Computed values

r²SCAN with spin–orbit coupling gives p-type conduction in Bi$_{3}$W$_{2}$SbO$_{12}$ (P1, no. 1) a Seebeck coefficient at 900 K and a carrier concentration of 1e+18 cm⁻³ of 743 μV/K, a Seebeck coefficient at 900 K and a carrier concentration of 1e+19 cm⁻³ of 545 μV/K, a Seebeck coefficient at 900 K and a carrier concentration of 1e+20 cm⁻³ of 346 μV/K and a Seebeck coefficient at 900 K and a carrier concentration of 1e+21 cm⁻³ of 141 μV/K. r²SCAN with spin–orbit coupling predicts that p-type conduction in C$_{10}$H$_{14}$B$_{2}$CdCl$_{4}$N$_{2}$O$_{4}$ (P$\bar{1}$, no. 2) has a Seebeck coefficient at 900 K and a carrier concentration of 1e+18 cm⁻³ of 769 μV/K, a Seebeck coefficient at 900 K and a carrier concentration of 1e+19 cm⁻³ of 570 μV/K, a Seebeck coefficient at 900 K and a carrier concentration of 1e+20 cm⁻³ of 371 μV/K and a Seebeck coefficient at 900 K and a carrier concentration of 1e+21 cm⁻³ of 167 μV/K. r²SCAN with spin–orbit coupling gives holes in La2ZnO4 (Pnma) a Seebeck coefficient at 900 K and a carrier concentration of 1e+18 cm⁻³ of 820 μV/K, a Seebeck coefficient at 900 K and a carrier concentration of 1e+19 cm⁻³ of 622 μV/K, a Seebeck coefficient at 900 K and a carrier concentration of 1e+20 cm⁻³ of 423 μV/K and a Seebeck coefficient at 900 K and a carrier concentration of 1e+21 cm⁻³ of 226 μV/K. HSE06 with spin–orbit coupling predicts that electrons in Tl2PbZrSe4 (C2/c) has a Seebeck coefficient at 900 K and a carrier concentration of 1e+18 cm⁻³ of -484 μV/K, a Seebeck coefficient at 900 K and a carrier concentration of 1e+19 cm⁻³ of -332 μV/K, a Seebeck coefficient at 900 K and a carrier concentration of 1e+20 cm⁻³ of -165 μV/K and a Seebeck coefficient at 900 K and a carrier concentration of 1e+21 cm⁻³ of -59 μV/K. HSE06 with spin–orbit coupling gives n-type carriers in CsNa$_{3}$Li$_{12}$Ge$_{4}$O$_{16}$ (I4/m, no. 87) a Seebeck coefficient at 900 K and a carrier concentration of 1e+18 cm⁻³ of -546 μV/K, a Seebeck coefficient at 900 K and a carrier concentration of 1e+19 cm⁻³ of -349 μV/K and a Seebeck coefficient at 900 K and a carrier concentration of 1e+20 cm⁻³ of -166 μV/K. HSE06 with spin–orbit coupling predicts that n-type carriers in yttrium scandium oxide (Y$_{7}$ScO$_{12}$) (C2/c, no. 15) has a Seebeck coefficient at 900 K and a carrier concentration of 1e+18 cm⁻³ of -571 μV/K, a Seebeck coefficient at 900 K and a carrier concentration of 1e+19 cm⁻³ of -374 μV/K, a Seebeck coefficient at 900 K and a carrier concentration of 1e+20 cm⁻³ of -188 μV/K and a Seebeck coefficient at 900 K and a carrier concentration of 1e+21 cm⁻³ of -46 μV/K. r²SCAN with spin–orbit coupling predicts that n-type carriers in chalcopyrite BeSnAs$_{2}$ (remark: The undoped crystal's own electrons and holes change the coefficient by 10 μV/K or more up to 10¹⁸ per cm³ at 900 K, and the second set's often at heavier doping and lower temperature too. Those values hang on the gap, and on giving electrons and holes the same relaxation time. r2SCAN usually makes a gap too narrow. HSE06 gives these bands a gap of 1.22 eV) has a Seebeck coefficient at 900 K and a carrier concentration of 1e+18 cm⁻³ of -556 μV/K, a Seebeck coefficient at 900 K and a carrier concentration of 1e+19 cm⁻³ of -444 μV/K, a Seebeck coefficient at 900 K and a carrier concentration of 1e+20 cm⁻³ of -263 μV/K and a Seebeck coefficient at 900 K and a carrier concentration of 1e+21 cm⁻³ of -135 μV/K. r²SCAN with spin–orbit coupling gives n-type carriers in copper gallium tin selenide (CuGaSnSe$_{4}$) (I$\bar{4}$, no. 82) (remark: The undoped crystal's own electrons and holes change the coefficient by 10 μV/K or more up to 10¹⁸ per cm³ at 900 K, and the second set's often at heavier doping and lower temperature too. Those values hang on the gap, and on giving electrons and holes the same relaxation time. r2SCAN usually makes a gap too narrow. HSE06 gives these bands a gap of 1.31 eV) a Seebeck coefficient at 900 K and a carrier concentration of 1e+18 cm⁻³ of -374 μV/K, a Seebeck coefficient at 900 K and a carrier concentration of 1e+19 cm⁻³ of -285 μV/K, a Seebeck coefficient at 900 K and a carrier concentration of 1e+20 cm⁻³ of -174 μV/K and a Seebeck coefficient at 900 K and a carrier concentration of 1e+21 cm⁻³ of -99 μV/K. HSE06 with spin–orbit coupling gives n-type carriers in Cs$_{2}$S$_{2}$O$_{8}$ (P2$_{1}$/c, no. 14) (remark: The electrons are so heavy that they may hop rather than move in bands, which the calculation assumes) a Seebeck coefficient at 900 K and a carrier concentration of 1e+18 cm⁻³ of -784 μV/K, a Seebeck coefficient at 900 K and a carrier concentration of 1e+19 cm⁻³ of -586 μV/K, a Seebeck coefficient at 900 K and a carrier concentration of 1e+20 cm⁻³ of -386 μV/K and a Seebeck coefficient at 900 K and a carrier concentration of 1e+21 cm⁻³ of -179 μV/K. r²SCAN with spin–orbit coupling gives p-type conduction in Hg(NO$_{3}$)I (Pnma, no. 62) (remark: The holes are so heavy that they may hop rather than move in bands, which the calculation assumes) a Seebeck coefficient at 900 K and a carrier concentration of 1e+18 cm⁻³ of 828 μV/K, a Seebeck coefficient at 900 K and a carrier concentration of 1e+19 cm⁻³ of 630 μV/K, a Seebeck coefficient at 900 K and a carrier concentration of 1e+20 cm⁻³ of 432 μV/K and a Seebeck coefficient at 900 K and a carrier concentration of 1e+21 cm⁻³ of 232 μV/K. r²SCAN with spin–orbit coupling predicts that p-type conduction in Zn$_{2}$SiS$_{4}$ (I$\bar{4}$2m, no. 121) has a Seebeck coefficient at 900 K and a carrier concentration of 1e+18 cm⁻³ of 785 μV/K, a Seebeck coefficient at 900 K and a carrier concentration of 1e+19 cm⁻³ of 586 μV/K, a Seebeck coefficient at 900 K and a carrier concentration of 1e+20 cm⁻³ of 390 μV/K and a Seebeck coefficient at 900 K and a carrier concentration of 1e+21 cm⁻³ of 206 μV/K. HSE06 with spin–orbit coupling predicts that n-type carriers in Cd$_{3}$Zn$_{2}$TeSe$_{4}$ (Imm2, no. 44) has a Seebeck coefficient at 900 K and a carrier concentration of 1e+18 cm⁻³ of -367 μV/K, a Seebeck coefficient at 900 K and a carrier concentration of 1e+19 cm⁻³ of -183 μV/K and a Seebeck coefficient at 900 K and a carrier concentration of 1e+20 cm⁻³ of -62 μV/K. r²SCAN with spin–orbit coupling gives p-type conduction in ordered BaSe$_{0.5}$S$_{0.5}$ (R$\bar{3}$m, no. 166) a Seebeck coefficient at 900 K and a carrier concentration of 1e+18 cm⁻³ of 772 μV/K, a Seebeck coefficient at 900 K and a carrier concentration of 1e+19 cm⁻³ of 573 μV/K, a Seebeck coefficient at 900 K and a carrier concentration of 1e+20 cm⁻³ of 378 μV/K and a Seebeck coefficient at 900 K and a carrier concentration of 1e+21 cm⁻³ of 196 μV/K. HSE06 with spin–orbit coupling predicts that n-type carriers in AuBa$_2$N (R-3m, No. 166) has a Seebeck coefficient at 900 K and a carrier concentration of 1e+18 cm⁻³ of -473 μV/K, a Seebeck coefficient at 900 K and a carrier concentration of 1e+19 cm⁻³ of -391 μV/K, a Seebeck coefficient at 900 K and a carrier concentration of 1e+20 cm⁻³ of -208 μV/K and a Seebeck coefficient at 900 K and a carrier concentration of 1e+21 cm⁻³ of -81 μV/K. r²SCAN with spin–orbit coupling gives p-type conduction in MgBeSi$_{2}$As$_{4}$ (I$\bar{4}$, no. 82) a Seebeck coefficient at 900 K and a carrier concentration of 1e+18 cm⁻³ of 694 μV/K, a Seebeck coefficient at 900 K and a carrier concentration of 1e+19 cm⁻³ of 497 μV/K, a Seebeck coefficient at 900 K and a carrier concentration of 1e+20 cm⁻³ of 305 μV/K and a Seebeck coefficient at 900 K and a carrier concentration of 1e+21 cm⁻³ of 145 μV/K. HSE06 with spin–orbit coupling predicts that holes in BiGaO3 (R3c) has a Seebeck coefficient at 900 K and a carrier concentration of 1e+18 cm⁻³ of 853 μV/K, a Seebeck coefficient at 900 K and a carrier concentration of 1e+19 cm⁻³ of 655 μV/K, a Seebeck coefficient at 900 K and a carrier concentration of 1e+20 cm⁻³ of 456 μV/K and a Seebeck coefficient at 900 K and a carrier concentration of 1e+21 cm⁻³ of 259 μV/K. r²SCAN with spin–orbit coupling predicts that p-type conduction in copper cobalt gallium sulfide (CuCo$_{4}$GaS$_{8}$) (F$\bar{4}$3m, no. 216) (remark: The undoped crystal's own electrons and holes change the coefficient by 10 μV/K or more up to 10¹⁸ per cm³ at 600 K and up to 10²⁰ at 900 K, and the second set's often at heavier doping and lower temperature too. Those values, of which some even have their sign reversed, hang on the gap, and on giving electrons and holes the same relaxation time. r2SCAN usually makes a gap too narrow. HSE06 gives these bands a gap of 1.56 eV) has a Seebeck coefficient at 900 K and a carrier concentration of 1e+18 cm⁻³ of -368 μV/K, a Seebeck coefficient at 900 K and a carrier concentration of 1e+19 cm⁻³ of -94 μV/K, a Seebeck coefficient at 900 K and a carrier concentration of 1e+20 cm⁻³ of 442 μV/K and a Seebeck coefficient at 900 K and a carrier concentration of 1e+21 cm⁻³ of 271 μV/K. HSE06 with spin–orbit coupling predicts that p-type conduction in wurtzite Ge$_{0.5}$Si$_{0.5}$ has a Seebeck coefficient at 900 K and a carrier concentration of 1e+18 cm⁻³ of 379 μV/K, a Seebeck coefficient at 900 K and a carrier concentration of 1e+19 cm⁻³ of 356 μV/K and a Seebeck coefficient at 900 K and a carrier concentration of 1e+20 cm⁻³ of 183 μV/K. r²SCAN with spin–orbit coupling gives p-type conduction in CsNa$_{2}$BO$_{3}$ (Pmmn, no. 59) a Seebeck coefficient at 900 K and a carrier concentration of 1e+18 cm⁻³ of 829 μV/K, a Seebeck coefficient at 900 K and a carrier concentration of 1e+19 cm⁻³ of 630 μV/K, a Seebeck coefficient at 900 K and a carrier concentration of 1e+20 cm⁻³ of 432 μV/K and a Seebeck coefficient at 900 K and a carrier concentration of 1e+21 cm⁻³ of 232 μV/K. HSE06 with spin–orbit coupling gives p-type conduction in thorium rhodium antimonide (ThRhSb) (F$\bar{4}$3m, no. 216) a Seebeck coefficient at 900 K and a carrier concentration of 1e+18 cm⁻³ of 680 μV/K, a Seebeck coefficient at 900 K and a carrier concentration of 1e+19 cm⁻³ of 519 μV/K, a Seebeck coefficient at 900 K and a carrier concentration of 1e+20 cm⁻³ of 332 μV/K and a Seebeck coefficient at 900 K and a carrier concentration of 1e+21 cm⁻³ of 181 μV/K. HSE06 gives p-type transport in cubic dysprosium rhodium carbide (DyRh3C) (Pm-3m, no. 221) a Seebeck coefficient at 900 K and a carrier concentration of 1e+18 cm⁻³ of -6 μV/K, a Seebeck coefficient at 900 K and a carrier concentration of 1e+19 cm⁻³ of -6 μV/K, a Seebeck coefficient at 900 K and a carrier concentration of 1e+20 cm⁻³ of -3 μV/K and a Seebeck coefficient at 900 K and a carrier concentration of 1e+21 cm⁻³ of 44 μV/K. r²SCAN with spin–orbit coupling gives n-type carriers in BiGa$_{2}$BO$_{6}$ (C2/c, no. 15) a Seebeck coefficient at 900 K and a carrier concentration of 1e+18 cm⁻³ of -756 μV/K, a Seebeck coefficient at 900 K and a carrier concentration of 1e+19 cm⁻³ of -558 μV/K, a Seebeck coefficient at 900 K and a carrier concentration of 1e+20 cm⁻³ of -359 μV/K and a Seebeck coefficient at 900 K and a carrier concentration of 1e+21 cm⁻³ of -160 μV/K. HSE06 with spin–orbit coupling gives p-type conduction in BaSr$_{2}$Bi$_{2}$ intermetallic (P$\bar{3}$m1, no. 164) a Seebeck coefficient at 900 K and a carrier concentration of 1e+18 cm⁻³ of 592 μV/K, a Seebeck coefficient at 900 K and a carrier concentration of 1e+19 cm⁻³ of 458 μV/K, a Seebeck coefficient at 900 K and a carrier concentration of 1e+20 cm⁻³ of 270 μV/K and a Seebeck coefficient at 900 K and a carrier concentration of 1e+21 cm⁻³ of 120 μV/K. r²SCAN with spin–orbit coupling predicts that n-type carriers in antifluorite Na$_{2}$O has a Seebeck coefficient at 900 K and a carrier concentration of 1e+18 cm⁻³ of -510 μV/K, a Seebeck coefficient at 900 K and a carrier concentration of 1e+19 cm⁻³ of -314 μV/K and a Seebeck coefficient at 900 K and a carrier concentration of 1e+20 cm⁻³ of -137 μV/K. r²SCAN with spin–orbit coupling gives n-type carriers in SrVO$_{2}$(PO$_{4}$) (P2$_{1}$/c, no. 14) (remark: The electrons are so heavy that they may hop rather than move in bands, which the calculation assumes) a Seebeck coefficient at 900 K and a carrier concentration of 1e+18 cm⁻³ of -804 μV/K, a Seebeck coefficient at 900 K and a carrier concentration of 1e+19 cm⁻³ of -606 μV/K, a Seebeck coefficient at 900 K and a carrier concentration of 1e+20 cm⁻³ of -407 μV/K and a Seebeck coefficient at 900 K and a carrier concentration of 1e+21 cm⁻³ of -206 μV/K. r²SCAN with spin–orbit coupling predicts that n-type carriers in niobium oxide (NbO$_{2}$) (C2/m, no. 12) (remark: The undoped crystal's own electrons and holes change the coefficient by 10 μV/K or more up to 10²⁰ per cm³ at 300 K, up to 10²¹ at 600 K and up to 10²¹ at 900 K, and the second set's often at heavier doping and lower temperature too. Those values hang on the overlap, and on giving electrons and holes the same relaxation time. r2SCAN can close a real gap. HSE06 gives these bands a gap of 0.33 eV) has a Seebeck coefficient at 900 K and a carrier concentration of 1e+18 cm⁻³ of -45 μV/K, a Seebeck coefficient at 900 K and a carrier concentration of 1e+19 cm⁻³ of -46 μV/K, a Seebeck coefficient at 900 K and a carrier concentration of 1e+20 cm⁻³ of -49 μV/K and a Seebeck coefficient at 900 K and a carrier concentration of 1e+21 cm⁻³ of -71 μV/K. r²SCAN with spin–orbit coupling predicts that p-type conduction in TlSe-type In$_{0.5}$Ga$_{0.5}$Se (remark: The undoped crystal's own electrons and holes change the coefficient by 10 μV/K or more up to 10²⁰ per cm³ at 300 K, up to 10²⁰ at 600 K and up to 10²⁰ at 900 K, and the second set's often at heavier doping and lower temperature too. Those values hang on the overlap, and on giving electrons and holes the same relaxation time. r2SCAN can close a real gap. HSE06 gives these bands a gap of 0.10 eV) has a Seebeck coefficient at 900 K and a carrier concentration of 1e+18 cm⁻³ of 3 μV/K, a Seebeck coefficient at 900 K and a carrier concentration of 1e+19 cm⁻³ of 11 μV/K, a Seebeck coefficient at 900 K and a carrier concentration of 1e+20 cm⁻³ of 73 μV/K and a Seebeck coefficient at 900 K and a carrier concentration of 1e+21 cm⁻³ of 61 μV/K. HSE06 with spin–orbit coupling gives p-type conduction in ordered ZnSe$_{0.2}$S$_{0.8}$ (I$\bar{4}$m2, no. 119) a Seebeck coefficient at 900 K and a carrier concentration of 1e+18 cm⁻³ of 718 μV/K, a Seebeck coefficient at 900 K and a carrier concentration of 1e+19 cm⁻³ of 520 μV/K, a Seebeck coefficient at 900 K and a carrier concentration of 1e+20 cm⁻³ of 327 μV/K and a Seebeck coefficient at 900 K and a carrier concentration of 1e+21 cm⁻³ of 153 μV/K. r²SCAN with spin–orbit coupling gives p-type conduction in monoclinic Ga$_{2}$S$_{3}$ (Cc, no. 9) a Seebeck coefficient at 900 K and a carrier concentration of 1e+18 cm⁻³ of 756 μV/K, a Seebeck coefficient at 900 K and a carrier concentration of 1e+19 cm⁻³ of 558 μV/K, a Seebeck coefficient at 900 K and a carrier concentration of 1e+20 cm⁻³ of 360 μV/K and a Seebeck coefficient at 900 K and a carrier concentration of 1e+21 cm⁻³ of 167 μV/K. r²SCAN with spin–orbit coupling predicts that n-type carriers in thallium lutetium telluride (TlLuTe$_{2}$) (R$\bar{3}$m, no. 166) (remark: The undoped crystal's own electrons and holes change the coefficient by 10 μV/K or more up to 10¹⁸ per cm³ at 600 K and up to 10¹⁹ at 900 K, and the second set's often at heavier doping and lower temperature too. Those values hang on the gap, and on giving electrons and holes the same relaxation time. r2SCAN usually makes a gap too narrow. HSE06 gives these bands a gap of 0.79 eV) has a Seebeck coefficient at 900 K and a carrier concentration of 1e+18 cm⁻³ of -40 μV/K, a Seebeck coefficient at 900 K and a carrier concentration of 1e+19 cm⁻³ of -470 μV/K, a Seebeck coefficient at 900 K and a carrier concentration of 1e+20 cm⁻³ of -330 μV/K and a Seebeck coefficient at 900 K and a carrier concentration of 1e+21 cm⁻³ of -146 μV/K. r²SCAN with spin–orbit coupling gives n-type carriers in platinum titanium oxide (PtTiO$_{4}$) (I4$_{1}$md, no. 109) (remark: The undoped crystal's own electrons and holes change the coefficient by 10 μV/K or more up to 10¹⁸ per cm³ at 900 K, and the second set's often at heavier doping and lower temperature too. Those values hang on the gap, and on giving electrons and holes the same relaxation time. r2SCAN usually makes a gap too narrow. HSE06 gives these bands a gap of 2.34 eV) a Seebeck coefficient at 900 K and a carrier concentration of 1e+18 cm⁻³ of -491 μV/K, a Seebeck coefficient at 900 K and a carrier concentration of 1e+19 cm⁻³ of -515 μV/K, a Seebeck coefficient at 900 K and a carrier concentration of 1e+20 cm⁻³ of -324 μV/K and a Seebeck coefficient at 900 K and a carrier concentration of 1e+21 cm⁻³ of -151 μV/K. HSE06 with spin–orbit coupling predicts that p-type conduction in mercury beryllium telluride (Hg$_{2}$BeTe$_{3}$) (Cmc2$_{1}$, no. 36) has a Seebeck coefficient at 900 K and a carrier concentration of 1e+18 cm⁻³ of 559 μV/K, a Seebeck coefficient at 900 K and a carrier concentration of 1e+19 cm⁻³ of 372 μV/K, a Seebeck coefficient at 900 K and a carrier concentration of 1e+20 cm⁻³ of 197 μV/K and a Seebeck coefficient at 900 K and a carrier concentration of 1e+21 cm⁻³ of 64 μV/K.